First-principles data

diffusion of the N self-interstitial along the (10-12) twin boundary in WC-type TaN by RPBE (remark: not checked against measurements) -> defect segregation energy with respect to bulk TaN (negative = bound) -4.68 eV